* Sr₂Cs₂AsSb (space group P4mm), neutral native strontium interstitial, supercell of 24 atoms: mBEEF calculated widest gap in the density of states around EF 1.241 eV, calculated energy of the lowest unoccupied state relative to the highest occupied state 0.504 eV
* NbS2 (space group P-6m2): vdW-DF-C09 enthalpy of formation -1.37 eV atom⁻¹; vs lab value: NbS2 (phase not stated): formation enthalpy = -356 kJ/mol (298.15 K)
* Zn₆Cu₅Pd (space group Cmmm), neutral copper vacancy (site 2 of 3), 36-atom host supercell, chemical potentials taken from the elemental phases: r2SCAN+D3(BJ) E_f 0.83 eV
* Al₂ScLa (space group P4/mmm): DFT (r2SCAN) electronic DOS in a window of about ±0.2 eV centered on the Fermi energy 0.510 states/eV per atom, average Fermi velocity 4.412 10⁵ m/s